Calculated properties

Compound, Symmetry, Case, Functional, Result
VNi5Cu2, I4/mmm, +2.4% biaxial strain in the (001) plane, DFT-LDA, density of states within about 0.2 eV of the Fermi level 0.647 states/eV per atom
CaTiBr6, R-3, -, HSE06 hybrid DFT, onset of strong absorption (10 per μm) 2.565 eV; reflectance at 589 nm 20.59 %; refractive index at 589 nm 2.661; extinction coefficient at 589 nm 0.000; refractive index at 193 nm 2.583; extinction coefficient at 193 nm 0.911
BeMg3S2Se2, R3m, -, r2SCAN meta-GGA, volume 22.2 Å³/atom
CoNi3, P4/nmm, -, PET-OMat-S (machine-learned potential), volume 10.8 Å³/atom
ScTaCoZn, P4mm, -, MACE-MPA-0 (machine-learned potential), elastic constant C44 45.05 GPa; Poisson's ratio (Hill average) 0.371; longitudinal speed of sound in a polycrystal 4.030 km/s; transverse speed of sound in a polycrystal 1.823 km/s; elastic Debye temperature 244.0 K
SrCaIn2Al2Te8, P422, -, r2SCAN meta-GGA, bulk modulus 26 GPa
NbRu3, I4/mmm, -2.4% uniaxial strain along [001], DFT-LDA, "density of states within about 0.2 eV of the Fermi level 1.098 states/eV per atom; mean Fermi velocity 4.306 10⁵ m/s; energy relative to the unstrained cell 7.315 meV/atom; uniaxial stress, positive in tension -6.425 GPa"
Ir2Co5, R-3m, -, PET-OMat-S (machine-learned potential), lowest optical phonon at the zone centre (negative if imaginary) 48.15 cm⁻¹
MnCdS2, P-4m2, on the lattice of MnCoS2, rev-vdW-DF2, net moment 1.06 μB/atom
SrTlO6I, P312, "-3% uniaxial strain along [1-100], other dimensions held", r2SCAN meta-GGA, "energy relative to the unstrained cell 8.486 meV/atom; uniaxial stress, positive in tension -5.596 GPa"
Ru5Ni3, Im-3m, -, AM05, energy of formation 0.40 eV/atom
Pb2H7NS, Cc, -, r2SCAN+rVV10+SOC, hole mass (harmonic mean over directions) 0.724 m_e